DFT results

SCAN gives a (010) slab of In2Ga2AlAs5 (indium gallium aluminum arsenide) [No. 8] (6.2 Å thick) an IP of 5.25 eV.